DFT results

PaMnH6 (space group R-3m) / DFT (r2SCAN) / electron density-of-states effective mass 6.5 m_0 / CB effective density of states at 300 K 4.1e+20 cm^-3 / splitting between the lowest and second-lowest conduction bands 0.69 eV / hole effective mass m_p* 2.4 m_0 / effective hole mass for density of states calculations 7.9 m_0 / effective density of states in the valence band at 300 K 5.6e+20 cm^-3
Ca3CoO6 (space group C2, no. 5) / r2SCAN+U / width of the fully spin-polarized energy window below the VBM 0.12 eV / CBM offset between the two spin channels 0.80 eV
TiPt3Zn2 (space group P-3m1, no. 164) / DFT (r2SCAN) / occupation n_3d per Ti atom 2.8 / centroid of the occupied Ti 3d PDOS (E_F = 0) -3.10 eV / occupation n_5d per Pt atom 9.2 / centroid of the occupied Pt 5d PDOS (E_F = 0) -3.82 eV / occupation n_3d per Zn atom 10 / centroid of the occupied Zn 3d PDOS (E_F = 0) -7.61 eV
Sc5Te3 (space group P63/mcm) / DFT (r2SCAN) / shear modulus G 30.7 GPa / Young's modulus 81.0 GPa / Poisson's ratio (μ) 0.32 / mass density 5.54 g cm⁻³ / bulk modulus under hydrostatic loading 74.4 GPa / universal anisotropy factor A_U 0.71
CaMg9Pt2 (space group I4_1/amd, no. 141) / DFT (r2SCAN) / hyperbolic window width 0.00 eV / absorptive part ε_2 of the interband dielectric function averaged from 800 to 2500 nm 49
LaRh2Al2 (space group I4/mmm, no. 139) / DFT (r2SCAN) / La 5d partial density of states at the Fermi level per eV per La atom 0.51 / La 4f partial density of states at the Fermi level per eV per La atom 0.088 / Rh 4d partial density of states at the Fermi level per eV per Rh atom 0.39 / Al 3p partial density of states at the Fermi level per eV per Al atom 0.38
Rb2Ba2NpO6 (space group C2/m) / hybrid DFT (HSE06) / theoretical electronic band gap 4.14 eV
Nb5Mn3 (space group P4/mmm, no. 123) / DFT (r2SCAN) / mean Bader atomic volume of niobium 15.6 Å³ / mean Bader atomic volume of manganese 14.6 Å³
In3AlO6 (space group R-3, no. 148) / DFT (r2SCAN) / electron density-of-states effective mass 0.25 m_0 / CB effective density of states at 300 K 3.1e+18 cm^-3 / splitting between the lowest and second-lowest conduction bands 3.63 eV / hole effective mass m_p* 3.8 m_0 / effective hole mass for density of states calculations 11 m_0 / effective density of states in the valence band at 300 K 9.7e+20 cm^-3
CuZn2WO6 (space group P21/c) / r2SCAN shifted to the HSE06 gap / direct absorption onset at α = 1 μm⁻¹ 3.38 eV / theoretical excess of the optical onset over the energy gap 0.01 eV / direct absorption onset at α = 10 μm⁻¹ 3.40 eV / coefficient of direct absorption for 589 nm light 0.00 per μm / ideal solar conversion efficiency of a 0.5 micron thick PV cell without phonon-assisted absorption 1.8 %
ZnMnSiO4 (space group Cmcm, no. 63) / r2SCAN+U / magnetic moment per atom 0.00 μB/atom
Y6RuI10 (space group P-1) / r2SCAN+rVV10 / electron density-of-states effective mass 6.7 m_0 / CB effective density of states at 300 K 4.3e+20 cm^-3 / splitting between the lowest and second-lowest conduction bands 0.50 eV / hole effective mass m_p* 2.0 m_0 / effective hole mass for density of states calculations 3.6 m_0 / effective density of states in the valence band at 300 K 1.7e+20 cm^-3
Y4BBr6 (space group C2/c, no. 15) / r2SCAN+rVV10 / magnetic moment on the boron atom -0.03 Bohr magnetons
TiVMnFe (space group P4mm) / DFT (r2SCAN) / EFG V_zz (Ti) 0.17 ×10²¹ V/m² / electric field gradient asymmetry η at the titanium nucleus 0.00 / magnitude of the Ti quadrupole coupling constant 1.03 MHz / position of the highest-frequency peak in the titanium NQR spectrum 0.222 MHz / EFG V_zz (V) -0.55 ×10²¹ V/m² / electric field gradient asymmetry η at the vanadium nucleus 0.00
Zr4Cu3 (space group I4/mmm, no. 139) / DFT (r2SCAN) / small-sphere absorption in water over the 400–700 nm range 12 μm²/μm³ / small-sphere absorption in water over the 700–1350 nm range 5.0 μm²/μm³
Cu2AsO5 (space group Cmcm, no. 63) / DFT (r2SCAN) / formation enthalpy -0.86 eV atom⁻¹